Simulation summary

DFT (r2SCAN) predicts that CuCaS2 [P4/mmm] has a formation energy of -1.19 eV/atom.

DFT (PBEsol) gives Hf3BaO6 [R32] a formation energy of -3.00 eV/atom.